With HSE06, we obtain for Ag_Zn (site 1 of 3) in orthorhombic Ca2Au3Zn4Al in C222 (on 1 of 12 sublattice sites) a density of states within about 0.4 eV of the Fermi level of 0.340 states/eV per atom.